RbLiGeF6 (P312), (11-20) surface, 5.2 Å film by HISS+SOC => electron affinity 1.99 eV
Sr₃HfAl₂O₉ (P-3m1, no. 164), gallium replacing aluminum (GaAl), 25% Ga by mBEEF => density of states within about 0.4 eV of the Fermi level 0.600 states/eV per atom